{"compound": "half-Heusler IrZrAs", "system": "(110) face, 8.6 Å thick film", "method": "r2SCAN+SOC", "remark": "doubtful: it includes the strain energy of another functional's geometry", "surface energy [J/m2]": 1.81}
{"compound": "SrPdP", "space_group": "P63/mmc", "system": "(11-20) surface, 10.2 Å film", "method": "BLYP", "remark": "doubtful: it includes the strain energy of another functional's geometry", "surface energy [J/m2]": 0.74}
{"compound": "cadmium zinc sulfide (CdZn₂S₃)", "space_group": "Imm2", "system": "(100) face, 5.8 Å thick film", "method": "PBEsol", "surface energy [J/m2]": 0.51}
{"compound": "SrPtWO6", "space_group": "P312", "system": "(11-20) surface, 5.2 Å film", "method": "PBEsol", "remark": "doubtful: a missing or small moment may come from starting with too little spin, or none", "surface energy [J/m2]": 0.84}
{"compound": "Ca-Pb compound CaPb", "space_group": "P4/mmm", "system": "(110) face, 10.1 Å thick film", "method": "LDA", "remark": "doubtful: it includes the strain energy of another functional's geometry", "surface energy [J/m2]": 0.61}
{"compound": "Sr-Mg-Zn compound Sr₄Mg₃Zn₂", "space_group": "C2/m", "system": "(110) face, 17.0 Å thick film", "method": "PBEsol", "surface energy [J/m2]": 0.68}
{"compound": "MgAl2GeN4", "space_group": "I-42m", "system": "(100) surface, 6.8 Å film", "method": "r2SCAN", "surface energy [J/m2]": 3.83}
{"compound": "calcium manganese ruthenium silicide (CaMnRuSi₂)", "space_group": "I-4m2", "system": "(100) face, 7.9 Å thick film", "method": "PET-OMat-S (machine-learned potential)", "surface energy [J/m2]": 1.70}
{"compound": "V2Mo13", "space_group": "P-1", "system": "(110) surface, 8.3 Å film", "method": "PET-OMAD-S (machine-learned potential)", "surface energy [J/m2]": 3.50}
{"compound": "K₂TeBr₄I₂", "space_group": "C2/m", "system": "(001) face, 19.3 Å thick film", "method": "vdW-DF-cx", "remark": "doubtful: it includes the strain energy of another functional's geometry", "surface energy [J/m2]": 0.14}
{"compound": "Nb2Rh", "space_group": "I4/mcm", "system": "(101) surface, 4.0 Å film", "method": "HISS", "remark": "doubtful: it includes the strain energy of another functional's geometry", "surface energy [J/m2]": 2.48}
{"compound": "Ba-La compound BaLa₃", "space_group": "P4/mmm", "system": "(110) face, 10.5 Å thick film", "method": "PET-OMAD-S (machine-learned potential)", "surface energy [J/m2]": 0.37}
{"compound": "tantalum vanadium nitride (TaV₂N)", "space_group": "C2/m", "system": "(001) face, 5.6 Å thick film", "method": "AM05", "remark": "doubtful: it includes the strain energy of another functional's geometry", "surface energy [J/m2]": 3.95}
{"compound": "Co-Ni compound Co₅Ni", "space_group": "P-62m", "system": "(10-10) face, 7.4 Å thick film", "method": "BEEF-vdW", "remark": "doubtful: it includes the strain energy of another functional's geometry", "surface energy [J/m2]": 2.59}
{"compound": "Ta11Nb", "space_group": "Cmmm", "system": "(010) surface, 13.9 Å film", "method": "r2SCAN", "surface energy [J/m2]": 2.60}
{"compound": "cesium iridium hydride (Cs₃IrH₆)", "space_group": "Fm-3m", "system": "(110) face, 6.3 Å thick film", "method": "PBEsol", "surface energy [J/m2]": 0.25}
{"compound": "yttrium gold oxide (YAuO)", "space_group": "P4/nmm", "system": "(100) face, 3.8 Å thick film", "method": "PBEsol", "surface energy [J/m2]": 0.98}
{"compound": "Y-Zr-Ru compound YZr₄Ru₅", "space_group": "P4/mmm", "system": "(110) face, 6.9 Å thick film", "method": "BEEF-vdW", "remark": "doubtful: it includes the strain energy of another functional's geometry", "surface energy [J/m2]": 2.14}
{"compound": "La-Sc compound La₄Sc", "space_group": "I4/mmm", "system": "(110) face, 7.7 Å thick film", "method": "HSE06", "remark": "doubtful: it includes the strain energy of another functional's geometry", "surface energy [J/m2]": 0.82}
{"compound": "CuBaSF", "space_group": "P4/nmm", "system": "(100) face, 4.0 Å thick film", "method": "SevenNet-0 (machine-learned potential)", "surface energy [J/m2]": 0.40}
{"compound": "tungsten ruthenium nickel silicide (WRuNiSi₃)", "space_group": "R3m", "system": "(11-20) face, 3.9 Å thick film", "method": "PBEsol", "surface energy [J/m2]": 2.01}
{"compound": "IrSrBN", "space_group": "P4/nmm", "system": "(100) face, 16.9 Å thick film", "method": "rMS-RPBEl", "remark": "doubtful: it includes the strain energy of another functional's geometry", "surface energy [J/m2]": 1.49}
{"compound": "calcium fluoride (CaF₂)", "space_group": "Fm-3m", "system": "(311) face, 8.2 Å thick film", "method": "LDA", "remark": "doubtful: it includes the strain energy of another functional's geometry", "surface energy [J/m2]": 1.24, "observed": "CaF2 (Fm-3m): surface energy = 0.45 J/m² (298 K)"}
{"compound": "MnTlAsI₆", "space_group": "P312", "system": "(11-20) face, 11.0 Å thick film", "method": "r2SCAN", "remark": "doubtful: it includes the strain energy of another functional's geometry", "surface energy [J/m2]": 0.12}